gaseous BMe(NMe3), name: methyl(trimethylamine)boron; ωB97M-V//ωB97X-D3(BJ); B 2p contribution to the hole orbital after ionisation without geometry relaxation: 47 %; B 2s contribution to the hole orbital after ionisation without geometry relaxation: 32 %; H 1s contribution to the hole orbital after ionisation without geometry relaxation: 6 %; C 2p contribution to the hole orbital after ionisation without geometry relaxation: 5 %; fraction of the vertically ionized orbital outside the occupied free-atom shells: 5 %; root-mean-square (RMS) radius of the orbital from which the electron is removed in vertical ionization: 1.6 angstrom